a-Ga-Zn-O (cation ratio Ga:Zn = 2:1), O atom (bonded to 2 Ga and 1 Zn; 3.36 Å from the defect) at an O vacancy (charge 0; the missing O was bonded to 2 Ga and 1 Zn; nearest metals Zn at 1.3 Å, Ga at 1.6 Å, Ga at 2.8 Å, Ga at 3.2 Å and Ga at 3.5 Å) by LAK on r2SCAN geometries (remark: such values missed their lab check; a learned potential made the glass; includes a lasting rearrangement of the glass) → ¹⁷O quadrupole coupling constant (C_Q) -5.07 MHz
InP (F-43m), recoil event initiated on the phosphorus sublattice, bonded to 4 In, 144-atom cell at 0 K, kicked along [-0.08 -1 -0.75], 33° from pointing at a bonded neighbour, on a line that passes 0.7 Å from the P atom 4.1 Å ahead, one trajectory after a recoil of 15.7 eV by RPBE on r2SCAN geometries (remark: not checked against measurements) → stored defect energy after relaxation 3.44 eV
gas-phase reaction WOF4(NCMe) → WOF4 + MeCN, NCMe: acetonitrile by ωB97M-V//PBE0-D3(BJ) (remark: this method missed its lab check) → ΔrG (298 K, 1 bar) 33 kJ mol⁻¹, ΔrG (500 K, 1 bar) 3 kJ mol⁻¹, ΔrG (700 K, 1 bar) -27 kJ mol⁻¹
oxygen vacancy with incorporated hydrogen near the interface between amorphous HfO2 and the amorphous Al2O3 beneath it, 5.5 Å into the amorphous HfO2 from interface 1 by HISS (remark: one site in one model; a metastable level in HSE06; the passivant doesn't stay bonded at the defect; includes a wider rearrangement of the stack; an unsure charge correction; its depth differs with its charge; the same calculation in HSE06 missed its lab check) → +3/+2 CTL referenced to the VBM of amorphous HfO2 4.97 eV
amorphous In-Zn oxide (In:Zn = 1:5), O atom (bonded to 1 In and 3 Zn; 3.01 Å from the defect) at an O vacancy holding two H (charge +2; as one H on metal and a hydroxyl; the missing O was bonded to 2 In and 2 Zn; nearest metals Zn at 1.9 Å, Zn at 1.9 Å, In at 2.6 Å, In at 2.9 Å and Zn at 3.3 Å) by HSE06 on r2SCAN geometries (remark: such values missed their lab check; a learned potential made the glass) → ¹⁷O quadrupole coupling constant (C_Q) -3.08 MHz
zincblende AsGa, Be substitutional on Ga complexed with a Ga vacancy (BeGa–VGa), net spin 3 μB at charge -1 and 2 μB at charge -2, in a metastable form at charge -1 by HSE06 (remark: the spin is unsure; the pair isn't bound at some charges; such barriers missed their lab check, and real ones can be far lower) → Marcus barrier for electron capture in charge state -1 0.97 eV, ΔEb for h⁺ capture (Marcus), initial charge state -2 0.05 eV
Cl replacing Si at the coincidence-lattice interface between Si-terminated NiSi2(111) and Ta-terminated TaN(0001) in the WC structure, substituting for Si 0.5 Å from the interface plane, one solute atom per 0.88 nm², matched at 7:12 surface cells, rotated by 10.9°, TaN strained by -1% and -1% by r2SCAN (remark: not checked against measurements; an idealized interface, with no sites tried inside the TaN) → impurity segregation energy with respect to a substitutional lattice site in bulk NiSi2 (negative if bound) -1.08 eV
Si2V (P6222), randomly located silicon vacancy defects (V_Si), 5.8 per 100 lattice sites, or 9% of the Si sites, begun with parallel moments by LDA on PBEsol geometries → magnetic moment magnitude averaged over atoms 0.00 Bohr magnetons, maximum absolute atomic magnetic moment 0.00 Bohr magnetons